(10-17) GaO4TlZn surface (R3m) by r2SCAN (remark: may be polar) → surface energy γ 1.19 J/m²
monoclinic hafnium molybdate (C2/c), temperature: 300, mass of: Hf, mass: 91.2 by Boltzmann equation in r2SCAN, with Hf's mass set to 91.2 → orientation-averaged phonon thermal conductivity at 300 K from the Boltzmann transport equation using r²SCAN and a modified mass for one element 2.51 W/(m K), r2SCAN Boltzmann-transport lattice thermal conductivity κl along the best-conducting direction at 300 K after mass substitution on one element 3.01 W/(m K), smallest principal component of the lattice thermal conductivity tensor at 300 K from the Boltzmann transport equation with r²SCAN and a modified mass for one element 2.05 W/(m K), lattice thermal conductivity anisotropy κ_max/κ_min at 300 K with one element's mass changed (BTE, r2SCAN) 1.46, direction-averaged κL at 300 K without isotope scattering (r2SCAN phonon BTE, modified atomic mass for one element) 2.52 W/(m K), mean relative phonon linewidth at 300 K (BTE, r2SCAN, one element's mass changed) 2.60 %
ordered Mg0.75Zn0.25Se (Pmn2_1) by r2SCAN+rVV10 → magnetization M 0.00 μ_B/atom
Al3As2CuSe2 (P-4m2) by r2SCAN+rVV10 → magnetization M 0.00 μ_B/atom
In2Ge2O7 (C2/m), (001) surface by r2SCAN → surface energy γ 1.12 J/m²
CsMg4P3 (P4/mmm) by HSEsol (remark: without LO-TO splitting) → maximum zone-center phonon frequency (no LO-TO splitting) 368 cm⁻¹
dolomite CaMg(CO3)2 (R-3), temperature: 300 by r2SCAN → largest eigenvalue of κ_lat (r2SCAN, phonon BTE, T = 300 K) 7.58 W/(m K), isotope-pure κph at T = 300 K, averaged over directions (BTE, r2SCAN) 7.19 W/(m K), four-phonon (4ph) share of scattering among the phonons responsible for heat transport at 300 K from the Peierls–Boltzmann equation in r2SCAN 14.0 %, mean free path above which phonons carry half of the heat at 300 K (Boltzmann transport, r²SCAN) 17.6 nm, lattice thermal conductivity along the a axis at 300 K from the Boltzmann transport equation with r2SCAN 7.58 W/(m K), κph(300 K) parallel to b from the Peierls–Boltzmann equation at the r²SCAN level 7.58 W/(m K); vs measured: thermal conductivity = 4.7 W/(m K) (dolomite, single crystal, in the basal plane, 298 K)
Ho2Zn (I4/mmm) by vdW-DF3-opt2 → density 8.98 g/cm^3, decomposition energy (negative if stable) 26 meV atom⁻¹, DOS(EF) 1.45 per eV per atom
BaN2Si (Cmce), temperature: 300 by HSE06 → κL along c at 300 K (HSE06, phonon BTE) 8.42 W/(m K)
CaCuN (P4_2/mmc) by HSE06 → calculated E_gap 1.38 eV
Li5O5Ta (C2/m) by r2SCAN+rVV10 → enthalpy of formation -2.56 eV per atom
(10-1) monoclinic CdO6Sr2W surface by r2SCAN (remark: perhaps lowered by a distortion) → surface energy γ 1.04 J/m²
In3Sc4Zn (Im-3m) by r2SCAN → density 5.72 g/cm^3, decomposition energy (negative if stable) 41 meV atom⁻¹, E_coh 3.58 eV per atom, DOS(EF) 0.60 per eV per atom
Cd2AsBr (I-42d) by HSE06 → calculated E_gap 1.38 eV
MgSeTeZn (R3m) by r2SCAN+rVV10 → shear modulus 20 GPa, modulus of elasticity in tension 53 GPa
Pb7SnTe8 (Fm-3m) by r2SCAN+rVV10 → magnetization M 0.00 μ_B/atom
BaCuO6Se2 (C2/c) by r2SCAN+U → bulk elastic modulus 43 GPa
B6CdO18Sr6Zr (R-3) by r2SCAN → Debye sound velocity 3.37 km/s, fastest elastic wave speed in any crystal direction 6.14 km/s, lowest elastic wave velocity along any direction 2.61 km/s, polycrystalline specific acoustic impedance ρv_L 24.3 MRayl, Cahill minimum thermal conductivity κ_min at 300 K 1.04 W/(m K)
(13-3) Hg3S2Se surface (Cc) by r2SCAN → surface energy γ 0.23 J/m²
Rh4Si3Sr (P2_1/m) by phonons alone in r2SCAN, at 300 K → electron λ_mfp(300 K) 8.0 nm
Mg3ZnTe4 (P-43m) by G0W0@r2SCAN, before the exciton → calculated fundamental gap from G0W0 without electron–hole interaction 3.49 eV
Ca2HfO4 (C2/m) by a fit to the RPA's screening (on r2SCAN's bands) → screening parameter μ 1.36 Å⁻¹
Hg2O8W3 (P6_3mc), temperature: 300, mass of: Hg, mass: 24.3 by Boltzmann equation in r2SCAN+U, with Hg's mass set to 24.3 → r2SCAN+U Boltzmann-transport lattice thermal conductivity κ_lat at 300 K, averaged over x, y and z, with the mass of one element artificially changed 5.11 W/(m K), largest eigenvalue of the κl tensor at 300 K (Peierls–Boltzmann equation, r2SCAN+U, mass of one species rescaled) 6.32 W/(m K), κ_lat along the lowest-conductivity axis (T = 300 K, BTE, r²SCAN+U, mass of one atomic species changed) 2.68 W/(m K), ratio of highest to lowest directional lattice thermal conductivity at 300 K from the Boltzmann transport equation with r2SCAN+U and a modified atomic mass for one element 2.36, mean lattice thermal conductivity κl at 300 K with all elements monoisotopic and one assigned a different mass (Boltzmann transport, r2SCAN with a Hubbard U) 5.12 W/(m K), r2SCAN+U BTE mode-averaged phonon linewidth normalized by frequency at 300 K with mass substitution on one element 2.61 %
(010) Ca2GaN4Sb surface (Pmn2_1) by r2SCAN → surface energy γ 0.98 J/m²